We ran r2SCAN meta-GGA on Li₂SrPH in Cmcm and found that its formation energy from the elements is -0.9 eV atom⁻¹.